DFT results

r²SCAN run on antiperovskite Co₃ZnC(100) surface (remark: on the CoZn side of (100), N next to Co and Zn, H to Co) finished: energy of NH3's fragments side by side in r2SCAN = -1.04 eV
HSE06 run on lead bismuth oxide PbBi₂O₆ [No. 136] finished: calculated band gap = 0.00 eV; vs experiment: PbBi2O6 (phase not stated): optical gap 1.92 eV (diffuse reflectance)
r2SCAN+rVV10 run on rhodium zirconium telluride Rh₂Zr₄Te₁₃ [No. 12] finished: density = 6.59 g/cm³, energy above competing phases = 103 meV/atom, cohesive energy = 4.31 eV/atom, states at Fermi level = 0.35 per eV per atom
PBEsol run on manganese indium nitride Mn₃InN [No. 221] finished: magnetic moment = 0.00 μB per atom; vs experiment: saturation moment per atom 0.618 μB (perovskite, ferromagnetic, per Mn atom)